trigonal ordered MoS0.75Se1.25 [P3m1]; GFN1-xTB (tight binding) (remark: doubtful: it relaxed to a cell whose proportions differ from the given one's by over 8%); atomic volume: 19.3 Å³/atom